DFT results

Q: What does SOGGA give for a hexagonal YNi2Ge(10-10) slab (space group No. 194) (10.5 Å film) (remark: doubtful: it includes the strain energy of another functional's geometry)?
A: The E_surf is 2.12 J m⁻².

Q: What does PET-MAD-S 1.6 (machine-learned potential) give for a neutral titanium-on-niobium antisite defect in tetragonal TiNbC2 (space group No. 123) (32-atom cell, from the pure elements)?
A: The defect formation energy is -0.73 eV.

Q: What does PBEsol+D3(BJ) give for a neutral vacancy on the hydrogen sublattice in orthorhombic Li2SrAsH (space group No. 63) (40-atom cell, from the pure elements) (remark: doubtful: it includes the strain energy of another functional's geometry)?
A: The defect formation energy is 1.21 eV.

Task: estimate the r²SCAN result for a monoclinic Cu2In2Sb(010) slab (space group No. 12) (11.5 Å film).
Answer: electronic density of states near the Fermi level (within about 0.2 eV) 0.339 states/eV per atom

Q: What does HSE give for rhombohedral YSc2AlN4 (space group No. 166)?
A: The calculated widest gap in the density of states around E_F is 1.140 eV and the calculated occupied-unoccupied gap is 1.140 eV.

Task: estimate the vdW-DF-cx result for the (0001) surface of Ni3Ge2 (space group R-3m) (6.1 Å film).
Answer: calculated band gap E_g 0.00 eV

Q: What does MS2 give for Cl substituting for O (site 1 of 2) in CsH2AsO4 (space group Fdd2) (1 in 16)?
A: The total magnetization of the cell is 1 μ_B and the max. atomic spin moment m_s is 0.242 μ_B.

Q: What does DFT-LDA give for hexagonal triiron aluminide (space group No. 194)?
A: The net magnetization is 1.70 μ_B/atom.
In the lab, Fe3Al (Fm-3m) shows a saturation moment per atom of 1.3 μB.

Task: estimate the r²SCAN result for a tetragonal SrScSn(100) slab (space group No. 129) (11.9 Å film).
Answer: mean nearest-neighbour distance 3.129 angstrom, separation of the film's two opposite outermost atomic planes 9.620 angstrom and shortest interatomic contact 2.876 angstrom

Task: estimate the HSE result for Nb2V2C3 (space group C2/m).
Answer: electronic density of states near the Fermi level (within about 0.4 eV) 0.368 states/eV per atom

Q: What does WC give for a neutral lanthanum self-interstitial in orthorhombic LaHfCo10 (space group No. 47) (24-atom cell, from the pure elements) (remark: doubtful: it includes the strain energy of another functional's geometry)?
A: The defect formation energy is 3.50 eV.

Task: estimate the GGA-PBEsol result for Y3GeC (space group Pm-3m).
Answer: ν_VRH 0.200, v_L (polycrystal) 5.719 km/s, transverse wave speed c_T in a polycrystalline solid 3.502 km/s and Debye temperature from elastic constants 413.4 K